First-principles data

When Pb$_\text{In}$ in SrNi$_{4}$In$_{2}$ (space group I4/mcm) (sublattice concentration 1/8) is calculated with HSEsol, the DOS within ~0.4 eV of E$_{F}$ is 0.547 states/eV per atom.

We ran PBEsol on ordered FeGa$_{0.25}$Al$_{0.75}$ (space group Pmmm) and found that its cell parameter a is 2.854 Å, its lattice parameter b is 4.020 Å and its cell length c is 8.046 Å.

We ran BEEF-vdW on P$_\text{Te}$ (site 4 of 4) in Hf$_{4}$PtSe$_{6}$Te$_{4}$ (space group P3m1) (doped with 8.33% phosphorus) and found that its DOS within ~0.4 eV of E$_{F}$ is 0.214 states/eV per atom.

We ran r2SCAN on CaNi3Cu2 (space group Cmmm) and found that its DOS within ~0.4 eV of E$_{F}$ is 0.912 states/eV per atom.

When Se$_\text{As}$ (q = 0) (site 2 of 2) in Y$_{8}$As$_{4}$PSe$_{3}$ (space group R$\bar{3}$m) (supercell size: 32 atoms) is calculated with r2SCAN, the mean outward relaxation of the nearest neighbours around the defect is 0.045 Å and the largest displacement of a host atom is 0.050 Å.

When a neutral N vacancy in K2SrNiN6O12 (space group Fm-3) (44-atom cell) is calculated with DD-RSH-CAM, the computed maximum gap around the Fermi energy is 5.879 eV, the computed ε(lowest unoccupied) − ε(highest occupied) is 5.879 eV, the total magnetic moment per cell is 5 μ_B and the largest on-site spin moment is 1.765 μ_B.

When the (100) surface plane of Ni$_{2}$HfGe$_{2}$ (space group I4/mmm) (d$_{slab}$ = 7.6 Å) is calculated with r2SCAN, the ⟨d$_{NN}$⟩ is 2.397 Å, the vertical distance between the film's topmost and bottommost nuclei is 6.388 Å and the shortest nearest-neighbor distance is 2.267 Å.

When V$_\text{Ga}$ (q = 0) in InGa$_{2}$Al$_{2}$N$_{5}$ (space group Imm2) (30 atoms per supercell, pure elements as reference) is calculated with HSE06, the formation enthalpy is 7.7 eV.

When TaV2N (space group C2/m) is calculated with TM, the computed energy band gap is 0.0 eV.

When Hf4C3N (space group P4/mmm) is calculated with PBEsol, the min. optical phonon freq. at Γ (imag. as negative) is 111.9 cm⁻¹.

When Hf$_{3}$Pt$_{2}$Ag$_{3}$ (space group P$\bar{6}$2m) is calculated with PBEsol, the B$_{0}$ is 146 GPa.

When V$_\text{Sb}$ (q = 0) in BaZnBiSb (space group C2/m) (supercell size: 32 atoms) is calculated with HSE03, the DOS within ~0.4 eV of E$_{F}$ is 0.209 states/eV per atom.

When substitutional Zn on the Ir site (Zn_{Ir}) (4-fold site) in Mg₂Ir₅CuB₂ (space group No. 127) (substituted fraction x = 1/20) is calculated with PBEsol (remark: doubtful), the DOS within ~0.4 eV of E$_{F}$ is 0.433 states/eV per atom.

When Cu$_{2}$CdSiS$_{2}$Se$_{2}$ (space group P1) is calculated with AM05, the computed energy band gap is 0.7 eV.

When Zn$_{3}$NiO$_{4}$ (space group Cmmm) is calculated with r2SCAN (remark: not the ground state), the computed energy band gap is 1.3 eV.

When the (11-20) surface of Ag4Cu3Al (space group R3m) (4.2 Å film) is calculated with PBEsol, the work function is 4.5 eV.